Simulation summary

Compound & Space group & Case & Method & Softest optical mode frequency at q = 0 (negative if unstable) [cm-1] \\
\hline
trigonal ordered Hg$_{0.5}$Zn$_{0.5}$S & P3m1 & - & Stillinger-Weber (force field) & 30.72 \\
layered hexagonal ScN & - & under uniaxial strain of -2% in the [0001] direction & revPBE+D3(BJ)-ATM & 283.0 \\
rhombohedral MgSnN$_2$ & R3m & constrained to the MgGeN$_2$ lattice & PET-OMAD-S (machine-learned potential) & 86.83 \\
trigonal TiMoN & P3m1 & - & DFT-PBEsol & 199.3 \\